Within hybrid DFT (HSE06), interstitial H near the interface of SiO2 on the polar faces of 4H-SiC (model 3) (3.1 Å into the amorphous SiO2 from interface 1, the Si face, (0001), of 4H-SiC against SiO2, bonded to 1 O at charge +1, bonded to 1 Si at charge -1) (remark: one site in one model; a metastable level; its rebonding leaves an atom further out short of a bond; the defect moves or rebonds away from this site; its depth differs with its charge; this method missed its lab check) is found to have a (+1/0) charge transition level above the VBM of 4H-SiC of 2.19 eV, a +1/0 transition level below the CBM of 4H-SiC of 0.95 eV, a +1/0 trap level above the valence band edge of amorphous SiO<sub>2</sub> of 4.80 eV and a trap depth below the conduction band of amorphous SiO<sub>2</sub>, +1/0 transition of 2.67 eV.